Simulation summary

| crystal | space group | system | theory | remark | result |
|---|---|---|---|---|---|
| a single W adatom on Re(0001) | - | - | transition-state theory on r2SCAN+rVV10 | this method missed its lab check on barriers | rate per path of hopping in the easiest direction (25 °C) 2.1e+06 s⁻¹; rate per path of hopping in the easiest direction (100 °C) 3.4e+07 s⁻¹; rate per path of hopping in the easiest direction (250 °C) 8e+08 s⁻¹; rate per path of hopping in the easiest direction (400 °C) 4.6e+09 s⁻¹ |
| Ru | P63/mmc, #194 | (11-22)[11-2-3] shear loading, all other σ_ij = 0 | DFT-r2SCAN | - | shortest Ru-Ru distance (among the unstrained crystal's neighbours, at the highest stress) 2.55 Å; longest Ru-Ru distance (among the unstrained crystal's neighbours, at the highest stress) 3.01 Å |
| NH2/NH-terminated β-Si3N4(0001) with 6.0 NH2 nm⁻² and 6.0 NH nm⁻² | - | Hf atom (in C7H13HfN2; bonded to 2 N and 5 C, and to N of the surface) of the adsorbed product of the step N-Hf(C5H5)(NMe2)2* + NH3 → N-Hf(C5H5)(NH2)(NMe2)* + HNMe2 (earlier: HfCp(NMe2)3 binds at N-H and loses NMe2 as HNMe2), coverage 0.67 × 10¹⁴ cm⁻² | r2SCAN ΔSCF on r2SCAN+rVV10 geometries | not checked against measurements; the product may have lower forms; less sure for a transition metal in a compound | core-level Hf 4f7/2 binding-energy shift (relative to Hf bonded to 3 N and 5 C in gaseous HfCp(NMe2)3) -0.90 eV; initial-state part of the Hf 4f7/2 shift (relative to Hf bonded to 3 N and 5 C in gaseous HfCp(NMe2)3) -0.22 eV; final-state (screening) part of the Hf 4f7/2 shift (relative to Hf bonded to 3 N and 5 C in gaseous HfCp(NMe2)3) -0.68 eV |
| bare copper(111) | - | RuO4 adsorbed on a full inhibitor layer of pyrrole (bound by pyrrole → C4H4N* + ½ H2; 4.0 per nm²), less one molecule per cell,, 1.48 nm² periodic slab model | transition-state theory on rev-vdW-DF2//r2SCAN+rVV10 | not checked against measurements; with estimated vibrations | Arrhenius activation energy of molecular desorption (250 °C) 2.55 eV; log10 of the rate constant of molecular desorption in s⁻¹ (150 °C) -13.4; log10 of the rate constant of molecular desorption in s⁻¹ (250 °C) -7.6; log10 of the rate constant of molecular desorption in s⁻¹ (350 °C) -3.6 |
| aqueous [Fe(OH)2(H2O)4]⁺ | - | distorted octahedral, sextet | ωB97M-V/SMD//B3LYP-D4 with no outer waters | - | intrinsic atomic orbital charge on Fe 1.86 e; mean intrinsic atomic orbital charge per hydroxide ligand -0.63 e; mean intrinsic atomic orbital charge per water ligand 0.10 e; intrinsic atomic orbital charge on the most positive H 0.439 e; spin population on Fe 4.26 |
| (Al, Ta)-codoped t-Hf0.5Zr0.5O2 (P42/nmc) with dopants on 3.12% and 3.12% of cation sites, respectively | - | σ = 0, single SQS configuration, Hf15Zr15AlTaO64 | DFT (LDA) | not checked against measurements; the cell is held, and may deform if free | mean optical permittivity 5.38 |
| 4H-SiC | - | O-P pair (OC–PSi), polytype 4H, total charge Q = +1, local symmetry Cs | HSE06 at r2SCAN's lattice | - | mean distance from O to 3 Si neighbours (for the defect's O) 1.806 Å; mean distance from P to 3 C neighbours (for the defect's P) 1.846 Å |
| alpha-quartz SiO2 | P3221, #154 | Ir on the Si site (IrSi), charge 0, spin 3/2, about C1 symmetry, nucleus: Ir with 4 O at 1.84 to 1.86 Å, part of the defect and with the most spin | DFT-HSE06 | transition-metal guests' couplings missed their lab check; much of the isotropic part may be the PAW potential's error; the PAW potential made test molecules' isotropic parts too large; the orbital term is left out, and may be large; the isotropic part lacks core polarization; in a test radical the isotropic part was over 25% off the all-electron value | isotropic ¹⁹³Ir hyperfine coupling a -87.6 MHz |
| a-InGaZnO (In:Ga:Zn = 3:2:1) | - | O atom (bonded to 1 In, 2 Ga and 1 Zn; 2.38 Å from the defect) at an O vacancy holding one H (charge -1; as H on metal; the missing O was bonded to 2 In and 2 Ga; nearest metals Ga at 2.0 Å, In at 2.1 Å, In at 2.2 Å, Ga at 2.2 Å and In at 3.5 Å) | HSE06 on r2SCAN geometries | such values missed their lab check; a learned potential made the glass; metals trap two of the electrons, and in HSE06 such forms are almost never as stable as charge +1; the sign means little, as η is near 1 | quadrupole coupling C_Q of ¹⁷O -2.42 MHz |
| SiBr3N(CH3)2(ads) on Si-terminated MoSi2(112), tetragonal phase | - | - | detailed balance with unit sticking on optB88-vdW//rev-vdW-DF2 | the same calculation in rev-vdW-DF2 missed its lab check on binding energies | log10 of the desorption rate constant in s⁻¹ (200 °C) 7.9; log10 of the desorption rate constant in s⁻¹ (300 °C) 9.7; log10 of the desorption rate constant in s⁻¹ (400 °C) 11.0 |
| one Mo atom on free-standing monolayer 1H-MoS2 with two neighbouring empty S columns | - | where it lands | r2SCAN+rVV10 | - | Bader charge of Mo 0.65 e; Hirshfeld moment of Mo 0.00 μB; net spin moment 0 μB; shortest Mo-S distance 2.37 Å; shortest Mo-Mo distance 2.46 Å |
| CH3I on the (111) surface of iridium | - | - | rev-vdW-DF2 | - | zero-point energy change on adsorption 0.02 eV; net Bader charge on the adsorbate 0.29 e; work function change on adsorption (one adsorbate per 1.03 nm²) -1.09 eV; highest harmonic wavenumber of the adsorbate 3097 cm-1 |
| alpha-Al2O3 | - | Fe on the Al site (FeAl), total magnetic moment 4 μB for q = +1 and 5 μB for q = 0, metastable configuration at q = +1 | DD-r2SCAN | - | mass-weighted displacement ΔQ between the charge states (+1/0) 1.35 amu^½ Å; largest displacement of an atom between the charge states (+1/0) 0.12 Å |
| SiH4* + Cl* → SiH3* + HCl* on Rh(111) (6.0 Cl/nm² precoverage) | - | periodic surface cell of 1.01 square nanometres | rev-vdW-DF2 | - | Si-H distance in the transition state (breaking bond) 2.93 Å; H-Cl distance in the transition state (forming bond) 1.31 Å; magnitude of the transition state's imaginary frequency (rigid slab) 161 cm-1; net Bader charge on the adsorbate in the transition state 0.81 e; zero-point correction to the forward barrier -0.05 eV |
| amorphous In-Zn oxide (In:Zn = 1:3) | - | O atom (neighbours Zn at 1.91 Å (which has 4 O), Zn at 1.93 Å (4 O), Zn at 2.00 Å (4 O), In at 2.11 Å (6 O)), defect-free, quenched sample 3, 1 eV broadening, energy scale calibrated to ZnO's measured peak | r2SCAN with half a core hole | such values missed their lab check; a learned potential made the glass | onset of the O K-edge absorption (where the cross-section reaches 0.25 Mb) 532.13 eV; centroid of the O K-edge absorption (over 528 to 548 eV) 538.77 eV; peak energy of the O K-edge absorption (1st of 2 peaks) 534.2 eV; peak energy of the O K-edge absorption (2nd of 2 peaks) 537.7 eV |
| amorphous oxide of In and Zn in the atomic ratio 2:1 | - | O atom (bonded to 1 In and 3 Zn; 3.87 Å from the defect) at interstitial H (charge -1; as a hydroxyl; nearest metals Zn at 2.5 Å, Zn at 2.6 Å, In at 2.6 Å, In at 2.6 Å and In at 2.8 Å) | DFT-r2SCAN | not checked against measurements; a learned potential made the glass; it may ionize in a larger cell; metals trap two of the electrons, and in HSE06 such forms are almost never as stable as charge +1; includes a lasting rearrangement of the glass; without the cell's charged background, about 0.2 eV higher per unit of positive charge; with the core hole its sign may differ | initial-state O 1s binding-energy shift (relative to its element's mean in the defect-free film) -0.09 eV; initial-state O 1s binding-energy shift (relative to the same atom without the defect) -0.09 eV |
| the gas-phase dissociation AlMe(OMe)⁺ → AlMe + OCH3⁺ (rearranged) | - | - | ωB97M-V//ωB97X-D3(BJ) | not checked against measurements | dissociation energy at 0 K 4.11 eV |
| cyclo-CH2CH2CH2CH2CH2CH adsorbed on Mo(111) | - | - | optB88-vdW//rev-vdW-DF2 | the same calculation in rev-vdW-DF2 missed its lab check | formation energy (against CH4(g) and H2(g)) 3.48 eV |
| amorphous Si28B6P4O75 (BPSG, 3 B : 2 P : 14 Si) | - | one HCl molecule, in the ring of 8 Si, 2 B, 1 P and 11 O atoms forming one cell's bottleneck, centered 1.31 Å from the closest atom of the undeformed glass, with a closest contact of 2.19 Å between H and O | r2SCAN+rVV10 | not checked against measurements; the glass is a bond-switching model; for the intact gas, which may also react with the glass | barrier to permeation (highest point of the easiest path through the glass, relative to the free gas) 1.25 eV; barrier to diffusion (highest point of the easiest path through the glass, relative to the lowest site) 1.71 eV; zero-point correction to the barrier to permeation 0.07 eV |
| Si32P4O74 supercell representing PSG with Si/P = 8 | - | reaction Si-O + H2 → Si-H + H-O of one molecule with one Si-O bond, single typical site: bond length 1.62 Å, Si under attack with 4 O neighbors, departing O with 2 Si neighbors and a bond angle of 137° | PBE0-D3(BJ) on r2SCAN+rVV10 geometries | the same calculation in r2SCAN+rVV10 missed its lab check on reaction energies; the glass is a bond-switching model | reaction energy (from the free gas and the empty glass, negative if favourable) 1.00 eV |
| Ga vacancy plus added H near the amorphous Al2O3/amorphous InGa3Zn2O8 interface | - | a-InGa3Zn2O8 side of interface 1, d = 2.2 Å | DFT-HSE06 | one site in one model; this method missed its lab check | isotropic O-17 hyperfine coupling of the atom with the most spin (charge state +1) -51.1 MHz |
| bimolecular gas-phase addition step SiH4 + MoO2I2 → MoO(SiH3)(OH)I2 | - | - | PW6B95-D3(BJ)//ωB97X-D3(BJ) | not checked against measurements | reaction enthalpy at 298 K 24.9 kJ/mol |
| single F-for-O substitution in amorphous-phase In2O3 | - | site: O, original bonds: In 2.13/2.14/2.31/2.34 Å, Fermi level: CBM, reference states: ½F2 and ½O2 | DD-PBE0 | a learned potential made the glass; not checked against measurements; one site in one model | formation energy (charge +1) -0.92 eV |
| dissociation of an isolated SiCl3(NiPr2) molecule into SiCl2(NiPr2) and Cl⁻ upon capture of a free electron | - | - | B2GP-PLYP-D3(BJ)//ωB97X-D3(BJ) | not checked against measurements | thermochemical threshold energy at 0 K 1.19 eV |